| Formula | Space group | Method | Remark | Enthalpy of formation [eV per atom] |
|---|---|---|---|---|
| MnFe$_6$Co$_7$ | P2/m, No. 10 | r2SCAN | doubtful: it includes the strain energy of another functional's geometry | -0.1 |
| TiSiC$_2$ | P3m1, No. 156 | WC | doubtful: it includes the strain energy of another functional's geometry | -0.1 |
| CuPt$_2$NiAl$_4$ | Pmmm, No. 47 | r2SCAN | - | -0.7 |
| TaMoO$_4$ | I4$_1$md, No. 109 | HSE06 | doubtful: it includes the strain energy of another functional's geometry | -2.3 |
| MgRh2Zn3 | P21/m | AM05 | doubtful: it includes the strain energy of another functional's geometry | -0.4 |
| AgBC$_4$P$_2$N$_2$ | Cmm2, No. 35 | PBEsol | - | 0.7 |
| Cd$_2$Mg$_3$HgZn$_2$S$_8$ | C2, No. 5 | PET-OMAD-S (machine-learned potential) | - | -0.9 |
| SbTeSe | C2/m | HSE06 | doubtful: it includes the strain energy of another functional's geometry | -0.1 |
| Co$_2$Ni$_3$ | R$\bar{3}$m, No. 166 | PET-OMat-S (machine-learned potential) | - | 0.0 |
| IrNi$_5$ | Cm, No. 8 | HSE06 | doubtful: it includes the strain energy of another functional's geometry | 0.0 |
| Sr$_8$N$_4$O | F$\bar{4}$3m, No. 216 | LDA | doubtful: it includes the strain energy of another functional's geometry | -1.1 |
| Ti5Mo3 | Pmm2 | r²SCAN+SOC | - | 0.0 |